{"compound": "YGeAsTe", "space_group": "#160", "method": "r2SCAN+D4", "D_calc [g/cm³]": 5.68, "energy above the lowest-energy combination of other phases [meV/atom]": 181}
{"compound": "CaTh4N4", "space_group": "P2/m", "method": "DFT-r2SCAN", "D_calc [g/cm³]": 9.85, "energy above the lowest-energy combination of other phases [meV/atom]": 108, "cohesive energy [eV per atom]": 6.43, "total density of states (TDOS) at EF [per eV per atom]": 0.42}
{"compound": "NaSrZr₂Zn₆", "space_group": "#160", "method": "r2SCAN+rVV10", "D_calc [g/cm³]": 5.14, "energy above the lowest-energy combination of other phases [meV/atom]": 67, "cohesive energy [eV per atom]": 2.76, "total density of states (TDOS) at EF [per eV per atom]": 0.44}
{"compound": "AgAu2In3O6", "space_group": "C2/m", "method": "r2SCAN+rVV10", "D_calc [g/cm³]": 8.95, "energy above the lowest-energy combination of other phases [meV/atom]": 24, "cohesive energy [eV per atom]": 4.22}